hexagonal Ni2BaSiO6 in P-6c2 was studied in r2SCAN+U, where its theoretical Eg^dir equals 1.36 eV.